transition-state theory on r2SCAN+rVV10 gives the reaction O-H* + Ru(acac)2(CO)2 → O-Ru(acac)(CO)2* + Hacac (Ru(acac)2(CO)2 = bis(acetylacetonato)dicarbonylruthenium) at a full inhibitor layer of acetic acid (bound by AcOH + OH* → C2H3O2* + H2O; 0.7 per nm²) on SiOCH, modeled as methylated amorphous SiO2 with 2.8 Si-CH3 and 1.4 OH per nm² (1.45 nm² cell, gas at 10 Pa) (remark: not checked against measurements; crowded by its periodic images; from a constrained structure, not a true saddle; one patch of a glass that a learned potential made; the slab may have a lower form; the top may be a constrained point on the way into the layer; with estimated vibrations) a log10 of the net rate per site in s⁻¹, ignoring competing reactions (150 °C) of -16.1, a log10 of the net rate per site in s⁻¹, ignoring competing reactions (250 °C) of -13.6 and a log10 of the net rate per site in s⁻¹, ignoring competing reactions (350 °C) of -11.9.
HSE06-D3(BJ)//r2SCAN+rVV10 gives MoCl5 adsorbed on a full inhibitor layer of butanethiol (bound by BuSH + F* → C4H9S* + HF; 4.2 per nm²), less one molecule per cell, on amorphous HfO2 surface with 6.7 F atoms per nm² (1.19 nm² cell) (remark: not checked against measurements; one patch of a glass that a learned potential made; the slab has a lower form) a molecular adsorption energy (negative if bound) of -1.21 eV.
transition-state theory on optB88-vdW//r2SCAN+rVV10 gives HfCl4 adsorbed on a full inhibitor layer of (dimethylamino)trimethylsilane (bound by SiMe3(NMe2) → SiC3H9* + C2H6N*; 1.2 per nm²) on (110) face of tungsten with a half monolayer of atomic oxygen adsorbed in threefold hollow positions (2×1 periodicity) (1.70 nm² cell) (remark: not checked against measurements; with estimated vibrations) a Arrhenius activation energy of molecular desorption (250 °C) of 1.47 eV, a log10 of the rate constant of molecular desorption in s⁻¹ (150 °C) of -0.3, a log10 of the rate constant of molecular desorption in s⁻¹ (250 °C) of 3.1 and a log10 of the rate constant of molecular desorption in s⁻¹ (350 °C) of 5.3.
r2SCAN+rVV10 predicts that the reaction TiBr4 → TiBr3* + Br* at a full inhibitor layer of aniline (bound by aniline → C6H6N* + ½ H2; 1.9 per nm²), less one molecule per cell, on bare Ru(0001) surface (1.57 nm² cell) (remark: not checked against measurements; other bonds change too) has a reaction energy (from the separated reactants to the adsorbed products) of -4.66 eV.
optB88-vdW//r2SCAN+rVV10 predicts that the reaction CHO2* + H2 → HCOOH + H* at a full inhibitor layer of HCOOH (bound by HCOOH → CHO2* + ½ H2; 5.6 per nm²) on pristine (100) surface of TiN (1.78 nm² cell) (remark: r2SCAN+rVV10 missed its lab check on layers' densities and losses) has a reaction energy (from the separated reactants to the adsorbed products) of 1.67 eV, a reaction energy (from the separated reactants to the separated products) of 2.84 eV and a desorption energy of the gaseous product of 1.17 eV.